{"formula": "interstitial F in amorphous Ga-Zn oxide (Ga:Zn = 1:1)", "case": "at a site where it rests at charge -1 as a fluoride ion, with F bonded to Zn at 2.01 Å, Zn at 2.03 Å, Zn at 2.43 Å, Fermi level at the conduction band minimum, against ½F2", "xc": "r2SCAN meta-GGA", "remark": "a learned potential made the glass; not checked against measurements; one site in one model; includes a lasting rearrangement of the glass", "charged-state formation energy (q = -1) [eV]": -4.16}
{"formula": "O interstitial near the amorphous HfO2/amorphous InGaZn4O7 interface", "case": "host a-InGaZn4O7, depth from interface 1: 0.5 Å, bonded neighbors: 2 O at q = +2, 2 Hf and 1 Zn at q = -2, Fermi level: VBM of a-InGaZn4O7, reservoir: O2 molecules", "xc": "HSE06 hybrid DFT", "remark": "one site in one model; includes a wider rearrangement of the stack; the defect moves or rebonds away from this site; not checked against measurements", "ΔHf (q = -2) [eV]": 4.38}
{"formula": "O interstitial in amorphous InGaZnO4 (cooling rate 3 K/ps)", "case": "average over sites, Fermi energy at the conduction band bottom, with respect to ½O2", "xc": "r2SCAN meta-GGA", "remark": "a learned potential made the glass; not checked against measurements, and a related check on crystals missed", "charged-state formation energy (q = -2) [eV]": -0.84}
{"formula": "O vacancy near the a-Al2O3/c-In2O3(001) (bixbyite) interface", "case": "1.1 Å into the amorphous Al2O3 from interface 2, at a site bonded to 3 Al + 1 In, Fermi level at the VBM of bixbyite In2O3, against O2 molecules", "xc": "HSE06 hybrid DFT", "remark": "one site in one model; a charge may be bound only by the small cell; not checked against measurements", "ΔHf (q = +1) [eV]": 1.98}
{"formula": "CHCHCC_ads on rhodium (100)", "xc": "rev-vdW-DF2", "remark": "this method missed its lab check", "ΔE_form (ref. CH4(g) and H2(g)) [eV]": 3.88}
{"formula": "O interstitial near the amorphous HfO2/amorphous InGa3Zn2O8 interface", "case": "5.9 Å into the amorphous InGa3Zn2O8 from interface 1, bonded to 1 Ga + 1 O + 1 Zn at charge 0, bonded to 3 Ga at charge -2, Fermi level at the VBM of amorphous InGa3Zn2O8, against O2 molecules", "xc": "HSE06 hybrid DFT", "remark": "one site in one model; not checked against measurements", "ΔHf (q = 0) [eV]": 1.29}
{"formula": "H interstitial adjacent to the In-terminated InP(001)/Al2O3 interface", "case": "0.7 Å into the amorphous Al2O3 from interface 2, the lower cation-terminated (001) face of InP against Al2O3, bonded to 1 O at charge +1, bonded to 1 In at charge -1, Fermi level at the VBM of InP, against H2 molecules", "xc": "HSE06 hybrid DFT", "remark": "one site in one model; not checked against measurements", "ΔHf (q = -1) [eV]": 1.97}
{"formula": "surface-bound Ni(NO) on aluminum-terminated NiAl(100)", "xc": "r2SCAN+rVV10//rev-vdW-DF2", "remark": "the same calculation in rev-vdW-DF2 missed its lab check; some starts fell apart, so it may be short-lived", "formation energy taking Ni(s), NH3(g), H2O(g) and H2(g) as the reference states [eV]": 1.70}
{"formula": "AlH(CH3) adsorbed on Al-terminated RuAl(100) precovered with 1.9 chd per nm²", "case": "1.61 nm² cell, chd: 1,3-cyclohexadiene", "xc": "r2SCAN+rVV10//rev-vdW-DF2", "remark": "the same calculation in rev-vdW-DF2 missed its lab check on clean surfaces", "formation energy relative to Al(s) and CH4(g) [eV]": 0.12}
{"formula": "BH2 adsorbed on Ru(0001) precovered with 6.9 Cl per nm²", "case": "1.02 nm² cell", "xc": "rev-vdW-DF2", "remark": "this method missed its lab check on clean surfaces", "ΔE_form (ref. BH3(g) and H2(g)) [eV]": -1.61, "coverage-induced change in adsorption energy from the clean surface (positive if weaker) [eV]": 0.70}
{"formula": "interstitial H near the interface of amorphous HfO2 on amorphous SiO2", "case": "1.8 Å into the amorphous HfO2 from interface 1, bonded to 1 O at charge +1, bonded to 2 Hf at charge -1, Fermi level at the VBM of amorphous HfO2, against H2 molecules", "xc": "HSE06 hybrid DFT", "remark": "one site in one model; not checked against measurements", "ΔHf (q = -1) [eV]": 4.62}
{"formula": "B_Si near the SiO2/Si3N4 interface", "case": "0.8 Å into the amorphous SiO2 from interface 2, at a site bonded to 1 N + 3 O, Fermi level at the VBM of amorphous Si3N4, against α-rhombohedral B and Si", "xc": "HSE06 hybrid DFT", "remark": "one site in one model; not checked against measurements", "ΔHf (q = +1) [eV]": 3.74, "ΔHf (q = 0) [eV]": 3.17, "ΔHf (q = -1) [eV]": 3.54}